First-principles data

* (11-20)-oriented SrAlSnH surface [P3m1], d_slab = 4.5 Å: r2SCAN meta-GGA VBM depth below vacuum 3.85 eV
* (110)-oriented YScInN₃ surface [I4mm], d_slab = 9.5 Å: HSE06 hybrid DFT VBM depth below vacuum 4.29 eV
* (001)-oriented HfZr₃O₈ surface [Immm], d_slab = 10.4 Å: DFT-LDA VBM depth below vacuum 7.25 eV
* (010)-oriented Sb₂STe₂ surface [C2/m], d_slab = 4.1 Å: GGA-PBE VBM depth below vacuum 5.17 eV